Simulation summary

| Compound | Symmetry | System | Theory | Remark | Result |
|---|---|---|---|---|---|
| Co(0001) (clean surface) | - | O atom (bonded to H and C) of intact adsorbed tBuCOOH, coverage 1.19 per nm² | r2SCAN ΔSCF on r2SCAN+rVV10 geometries | not checked against measurements | core-level O 1s binding-energy shift (relative to O bonded to H and C in gaseous tBuCOOH, after adding the adsorbate-free surface's work function) -1.21 eV; initial-state part of the O 1s shift (relative to O bonded to H and C in gaseous tBuCOOH, after adding the adsorbate-free surface's work function) 1.87 eV; final-state (screening) part of the O 1s shift (relative to O bonded to H and C in gaseous tBuCOOH, after adding the adsorbate-free surface's work function) -3.08 eV |
| wet-chemical step in which aqueous OH⁻ breaks the Si-Br bond on post-halogen-etch silicon (modeled as the cluster Si(SiH3)3-Br) | - | 6 further explicit waters, etchant at 1 mol/L, direct path with no adduct | ωB97M-V/SMD//B3LYP-D4 | this method missed its lab check; no saddle was found, so a constrained structure stands in for it | ΔG(25 °C) for separated reactants → TS (Si–Br cleavage with Si–O formation and 2 H transfers) 29.8 kJ mol⁻¹ |
| the reaction SiH3Cl* → SiH2Cl* + H* on Si-terminated MnP-type RhSi(011) (axes b < a < c) precovered with 8.8 Cl per nm² | - | 1.58 nm² cell | harmonic transition-state theory on optB88-vdW//rev-vdW-DF2 | the same calculation in rev-vdW-DF2 missed its lab check on clean surfaces' barriers | decadic logarithm of the forward rate coefficient in s⁻¹ at 200 °C 4.0; decadic logarithm of the forward rate coefficient in s⁻¹ at 300 °C 5.2; decadic logarithm of the forward rate coefficient in s⁻¹ at 400 °C 6.1; log₁₀ of the reaction probability per gas-surface collision at 300 °C, without blocking by the layer -7.2 |
| H-terminated Si(100)-(2×1) (one H per dimer atom) | - | band of the C-C stretch of CH bonded to two C and Hf (mixed with the bend of CH bonded to two C and Hf; the 2nd highest in wavenumber of 3 such; 5 modes per cell) at the reacting site after the step Si-H* + Hf(MeCp)2Me(OMe) → Si-Hf(MeCp)2(OMe)* + CH4, 1.2 nm² cell | rev-vdW-DF2 | the product may have lower forms | intensity-weighted centroid of the harmonic frequencies 1376 cm-1 |
| (CH3)3CN-elimination step of adsorbed Mo((CH3)3CN)2(N(CH3)2)2 on Mo(321) at an H areal density of 7.8 nm⁻², yielding Mo((CH3)3CN)(N(CH3)2)2* and (CH3)3CN* | - | 1.67 nm² cell | rev-vdW-DF2 | this method missed its lab check on clean surfaces' barriers; the clean surface's value is doubtful | coverage-induced shift of the transition-state energy from its clean-surface value, both relative to the gas phase 0.53 eV |
| TaC | Fm-3m | free-standing 1.79 nm thick (100) film, 8 atomic layers, 300 K, current along [001] | PBEsol + non-self-consistent spin-orbit coupling on rescaled r2SCAN geometries | not checked against measurements | G_ball/W (ΔE_F = -0.2 eV) 19.9 G₀/nm; G_ball/W (ΔE_F = -0.1 eV) 20.5 G₀/nm; G_ball/W (ΔE_F = +0.1 eV) 21.8 G₀/nm; G_ball/W (ΔE_F = +0.2 eV) 22.7 G₀/nm |
| extra N atom at an interstitial site near the amorphous HfO2/amorphous InGaZn4O7 interface | - | 0.6 Å into the amorphous HfO2 from interface 2, bonded to 3 O at charge +5, bonded to 1 Hf + 1 In + 1 O + 1 Zn at charge -1 | r2SCAN | one site in one model; includes a wider rearrangement of the stack; not converged with the cell's size; its depth differs with its charge; the same calculation in HSE06 missed its lab check | trap energy E_T − E_V for the +5/+4 transition, with respect to the a-InGaZn4O7 valence band 0.39 eV; trap energy E_T − E_V for the +4/+3 transition, with respect to the a-InGaZn4O7 valence band 0.52 eV; trap energy E_T − E_V for the +3/+2 transition, with respect to the a-InGaZn4O7 valence band 1.03 eV |
| Ta2C | #164 | F bound to the Ta vacancy, F next to 3 Ta | r2SCAN | rough, from a coarse k-mesh | Ω_rel 0.4 Å^3 |
| MoP | #187 | Si-on-P substitution | optB86b-vdW on r2SCAN geometries | not checked against measurements | solution energy of Si relative to bulk Si and bulk P 0.73 eV |
| MgO | Fm-3m | N on O's site next to N on O's site, charge -1, spin 1/2, about D2h symmetry, nucleus: O with 6 Mg at 2.08 to 2.14 Å, 3.02 Å from the atom with the most spin, mean of 8 alike | PBEsol on HSE06 geometries | - | isotropic ¹⁷O hyperfine constant A_iso -0.41 MHz; anisotropic ¹⁷O hyperfine coupling constant b (A∥ = a + 2b) -1.04 MHz; nuclear quadrupole coupling constant of ¹⁷O 0.19 MHz; ∫(ρ↑ − ρ↓) dV over the atom's Voronoi cell 0.005 electrons |
| amorphous In-Ga-Zn oxide (In:Ga:Zn = 2:1:1) | - | Ga atom (neighbours O at 1.80, 1.85, 1.89 and 1.93 Å; nearest metal In at 2.92 Å; 1.67 Å from the defect) at an O vacancy (charge +2; the missing O was bonded to 1 In and 2 Ga; nearest metals Ga at 1.7 Å, Ga at 2.2 Å, In at 2.3 Å, Zn at 3.1 Å and In at 3.3 Å) | r2SCAN ΔSCF | not checked against measurements; a learned potential made the glass; includes a lasting rearrangement of the glass; without the cell's charged background, about 0.2 eV higher per unit of positive charge | Ga 2p XPS binding energy shift vs. the mean over Ga atoms in the defect-free film 0.28 eV |
| wurtzite GaN | - | missing N atom next to a S-on-N substitution, in its lowest form at each charge | DD-r2SCAN | its two charges lie on unlike sites or axes; not checked against measurements | (+1/0) defect level above the top of the valence band 2.85 eV; ∂(ε(+1/0) − E_VBM)/∂P 0 meV/GPa; rate of change with pressure of E_C − E_T for the (+1/0) level 37 meV/GPa |
| (110) surface of germanium with every outermost atom terminated by a single hydrogen atom | - | etch step (*Ge)(*GeH)2GeH + CF2(g) → (*Ge)(*GeH)GeH-CF2-*GeH (CF2 inserting into the Ge-Ge chain bond), 1.36 nm² cell | HSE06-D3(BJ)//r2SCAN+rVV10 with a ωB97M-V cluster correction | r2SCAN+rVV10 missed its lab check on barriers; a barrierless path may exist | reaction barrier measured from the adsorbed initial state 1.21 eV; E_TS (relative to separated reactants) 1.06 eV; backward activation energy E_a,b 2.17 eV; effective barrier (largest energy rise from an earlier to a later state along the pathway) 1.21 eV |
| SiC | F-43m | in compression along [110], other stresses relaxed | r2SCAN | - | interatomic distance of the most elongated Si-C neighbor pair at 10% strain in compression 1.870 Å; interatomic distance of the most elongated Si-C neighbor pair at 12% strain in compression 1.865 Å |
| lateral Sn transport along the coincidence interface of the (111) face of Rh with the Si-terminated (111) face of 3C-SiC | - | matched at 4:3 surface cells, rotated by 30°, SiC strained by 0.7% and 0.7% | r2SCAN | this method missed its lab check; an idealized interface | relative energy of substitutional Sn, referenced to the most stable Sn state there 0.00 eV; energy of the Sn–vacancy pair on the Rh lattice sites above the Sn ground-state configuration there 1.17 eV |
| Y adatom on Ru(10-10) | - | - | transition-state theory on RPBE with PBEsol's prefactor | the same calculation in r2SCAN+rVV10 missed its lab check on barriers; the program warned about an electronic state; the slab's magnetism may be an artefact; only a scale, as the barrier is under 3 kT | hopping rate per path in the easiest direction at 250 °C 9.5e+10 s⁻¹; hopping rate per path in the easiest direction at 400 °C 1.6e+11 s⁻¹ |